DFT results

| Crystal | Symmetry | Method | Result |
|---|---|---|---|
| KSrBiCl6 | P-31c | r2SCAN+rVV10 | electron mass (in the ab plane) 3.7 m_e; electron mass (along c) 8.5 m_e |
| Pt6B | Fddd | DFT (r2SCAN) | elastic constant (C44) 17.4 GPa; elastic constant (C55) 38.5 GPa; elastic constant (C66) 35.3 GPa |
| CsLiZnPo₂ | I4̄m2, no. 119 | r2SCAN+rVV10 shifted to the HSE06 gap | calculated onset above band gap 0.07 eV; onset of direct absorption at 10 per μm 2.52 eV; direct absorption at 589 nm 4.6 per μm; efficiency of an ideal solar cell 0.5 μm thick by direct absorption 28.6 % |
| LiSr2TaN3F | Pbca | hybrid DFT (HSE06) | calculated least direct gap 4.12 eV; calculated band gap with spin-orbit coupling 4.09 eV; calculated least direct gap with spin-orbit coupling 4.10 eV |